## HgBeS$_{2}$ [Cm, #8], +0.75% biaxial strain in the (001) plane
M06-2X results
computed smallest direct gap: 4.604 eV

## ZnCd$_{2}$Se$_{3}$ [Cc, #9]
HSE06 results
average volume per atom: 26.9 A^3/atom

## NaGeP [R3m, #160]
SCAN results
directionally averaged hole effective mass (harmonic mean): 0.449 mₑ

## Ga$_{3}$InSb$_{2}$As$_{2}$ [Pmm2, #25]
LDA results
average volume per atom: 26.3 A^3/atom

## dicobalt nitride [Pnnm, #58], +1.6% biaxial strain in the (001) plane
PET-OMAD-S (machine-learned potential) results
lowest zone-center optical phonon frequency (negative if imaginary): 139.1 cm^-1

## Pd4S [P-421c], +3.6% uniaxial strain along [100]
r²SCAN results
unit-cell edge length c: 5.530 Å
crystal density: 10.09 g cm⁻³
average nearest-neighbor distance: 2.367 Å
minimum distance from S to its nearest neighbors: 2.349 Å
longest center-to-vertex distance in the S coordination polyhedron: 2.503 Å
average Poisson strain: -1.203 %
measured: unstrained Pd4S (P-421c): density 10.27 g/cm³ (single crystal, 298 K); unstrained Pd4S (tetragonal, Pd4Se type, P-421c): a = 5.115, c = 5.59 Å

## SrTa2S6 [P-31m]
PBEsol results
average high-frequency dielectric constant: 9.688
zero-frequency electronic refractive index (directional average): 3.113

## M'-yttrium orthotantalate [P2/c, #13], +1% biaxial strain in the (100) plane
r²SCAN results
E$_{strain}$: 2.093 meV atom⁻¹
⟨σ$_{∥}$⟩ (tension positive): 2.690 GPa